Calculated properties

| Formula | Space group | Method | Remark | Result |
|---|---|---|---|---|
| GeBi2Se2Te2 | No. 160 | DFT-LDA | - | C44 34.89 GPa |
| Co2Ni | No. 164 | MEAM (force field) | - | C44 79.21 GPa; Poisson's ratio (Hill) 0.313; polycrystalline longitudinal sound velocity 6.053 km s⁻¹; S-wave velocity of the polycrystalline material 3.157 km s⁻¹; Debye temperature derived from elastic moduli 472.8 K |
| NiAuCu2In2 | No. 156 | MACE-MPA-0 (machine-learned potential) | - | C44 20.20 GPa; Poisson's ratio (Hill) 0.404; polycrystalline longitudinal sound velocity 3.637 km s⁻¹; S-wave velocity of the polycrystalline material 1.461 km s⁻¹; Debye temperature derived from elastic moduli 196.1 K |
| NbMoCN | No. 156 | SevenNet-0 (machine-learned potential) | - | C44 99.31 GPa; Poisson's ratio (Hill) 0.368; polycrystalline longitudinal sound velocity 7.437 km s⁻¹; S-wave velocity of the polycrystalline material 3.394 km s⁻¹; Debye temperature derived from elastic moduli 513.2 K |
| CaMnFeAs2 | No. 119 | SevenNet-l3i5 (machine-learned potential) | doubtful: it relaxed to a cell whose proportions differ from the given one's by over 8% | C44 22.06 GPa; Poisson's ratio (Hill) 0.341; polycrystalline longitudinal sound velocity 4.353 km s⁻¹; S-wave velocity of the polycrystalline material 2.137 km s⁻¹; Debye temperature derived from elastic moduli 276.7 K |
| CuAlTe2 | P3m1 | SevenNet-0 (machine-learned potential) | - | C44 13.85 GPa; Poisson's ratio (Hill) 0.354 |
| In2CTe | No. 160 | PET-MAD-S 1.6 (machine-learned potential) | - | C44 15.57 GPa |
| In3PAsSb | No. 156 | DFT (PBEsol) | doubtful | C44 21.75 GPa; Poisson's ratio (Hill) 0.319; empirically estimated Vickers hardness 3.275 GPa; polycrystalline longitudinal sound velocity 3.884 km s⁻¹; S-wave velocity of the polycrystalline material 2.004 km s⁻¹; Debye temperature derived from elastic moduli 216.6 K |
| ScTi3N4 | No. 166 | PET-OMat-S (machine-learned potential) | - | C44 173.9 GPa |
| InGaPAs | P3m1 | PET-OMat-S (machine-learned potential) | - | C44 26.84 GPa; Poisson's ratio (Hill) 0.269; polycrystalline longitudinal sound velocity 4.551 km s⁻¹; S-wave velocity of the polycrystalline material 2.559 km s⁻¹; Debye temperature derived from elastic moduli 289.2 K |
| YScN2 | No. 156 | SevenNet-0 (machine-learned potential) | - | C44 103.4 GPa |
| In2PSb | No. 160 | PET-OMat-S (machine-learned potential) | - | C44 16.79 GPa |